Simulation summary

| formula | system | functional | remark | result |
|---|---|---|---|---|
| La2O3 glass | Au interstitial (Au(i)) | DFT-HSE06 | this method missed its lab check; a learned potential made the glass | standard deviation over sites of the vertical charge transition level above the VBM, charge +3 to +2 0.20 eV; standard deviation over sites of the vertical charge transition level above the VBM, charge +2 to +1 0.83 eV; standard deviation over sites of the vertical charge transition level above the VBM, charge 0 to +1 0.60 eV; standard deviation over sites of the vertical charge transition level above the VBM, charge 0 to -1 0.44 eV; standard deviation over sites of the vertical charge transition level above the VBM, charge -1 to 0 0.30 eV |
| Si2N2O glass | Si antisite on the N site (SiN) | DFT-HSE06 | this method missed its lab check in oxides; a learned potential made the glass | standard deviation over sites of the vertical charge transition level above the VBM, charge +2 to +1 0.56 eV; standard deviation over sites of the vertical charge transition level above the VBM, charge +1 to 0 0.88 eV; standard deviation over sites of the vertical charge transition level above the VBM, charge 0 to +1 0.46 eV; standard deviation over sites of the vertical charge transition level above the VBM, charge 0 to -1 0.75 eV; standard deviation over sites of the vertical charge transition level above the VBM, charge -1 to 0 0.33 eV |
| amorphous Si4O5N2 | N on O's site | DFT-HSE06 | this method missed its lab check in oxides; a learned potential made the glass; HSE06 spreads holes too much in silica | standard deviation over sites of the vertical charge transition level above the VBM, charge +1 to 0 0.41 eV; standard deviation over sites of the vertical charge transition level above the VBM, charge 0 to -1 0.40 eV; standard deviation over sites of the vertical charge transition level above the VBM, charge -1 to 0 0.40 eV |
| SiN1.333 glass | B at the Si position (BSi) | DFT-HSE06 | this method missed its lab check in oxides; a learned potential made the glass; only 3 of 6 sites gave a value | standard deviation over sites of the vertical charge transition level above the VBM, charge 0 to -1 0.25 eV |
| ZrO2 glass | I at the O position (IO) | DFT-HSE06 | this method missed its lab check; a learned potential made the glass; only 3 of 6 sites gave a value | standard deviation over sites of the vertical charge transition level above the VBM, charge 0 to +1 0.65 eV |
| Al2HfO5 glass | C at the O position (CO) | DFT-HSE06 | this method missed its lab check; a learned potential made the glass | standard deviation over sites of the vertical charge transition level above the VBM, charge +2 to +1 0.58 eV; standard deviation over sites of the vertical charge transition level above the VBM, charge +1 to +2 0.39 eV; standard deviation over sites of the vertical charge transition level above the VBM, charge +1 to 0 0.63 eV; standard deviation over sites of the vertical charge transition level above the VBM, charge 0 to +1 0.63 eV; standard deviation over sites of the vertical charge transition level above the VBM, charge -1 to 0 0.26 eV; standard deviation over sites of the vertical charge transition level above the VBM, charge -1 to -2 0.68 eV |
| Al2MgO4 glass | native O interstitial (O(i)) | DFT-HSE06 | this method missed its lab check; a learned potential made the glass | standard deviation over sites of the vertical charge transition level above the VBM, charge +1 to 0 0.45 eV; standard deviation over sites of the vertical charge transition level above the VBM, charge -1 to -2 0.22 eV |
| Nb2O5 glass | W at the Nb position (WNb) | DFT-HSE06 | this method missed its lab check; a learned potential made the glass | standard deviation over sites of the vertical charge transition level above the VBM, charge 0 to +1 0.30 eV |
| SiO2 glass | Os at the Si position (OsSi) | DFT-HSE06 | this method missed its lab check; a learned potential made the glass; HSE06 spreads holes too much in silica; often inside a band | standard deviation over sites of the vertical charge transition level above the VBM, charge +1 to +2 0.17 eV; standard deviation over sites of the vertical charge transition level above the VBM, charge -1 to -2 0.14 eV |
| LaAlO3 glass | Sb at the Al position (SbAl) | DFT-HSE06 | this method missed its lab check; a learned potential made the glass | standard deviation over sites of the vertical charge transition level above the VBM, charge +2 to +1 0.25 eV; standard deviation over sites of the vertical charge transition level above the VBM, charge +1 to +2 0.42 eV; standard deviation over sites of the vertical charge transition level above the VBM, charge +1 to 0 0.30 eV; standard deviation over sites of the vertical charge transition level above the VBM, charge 0 to +1 0.20 eV; standard deviation over sites of the vertical charge transition level above the VBM, charge -1 to 0 0.50 eV |
| Zr2Al2O7 glass | C interstitial (C(i)) | DFT-HSE06 | this method missed its lab check; a learned potential made the glass | standard deviation over sites of the vertical charge transition level above the VBM, charge -2 to -1 0.29 eV; standard deviation over sites of the vertical charge transition level above the VBM, charge -3 to -2 1.18 eV; standard deviation over sites of the vertical charge transition level above the VBM, charge -3 to -4 0.49 eV; standard deviation over sites of the vertical charge transition level above the VBM, charge -4 to -3 0.55 eV |
| amorphous TiO2 | Sn on Ti's site | DFT-HSE06 | this method missed its lab check; a learned potential made the glass; only 2 of 6 sites gave a value | standard deviation over sites of the vertical charge transition level above the VBM, charge -2 to -1 0.55 eV |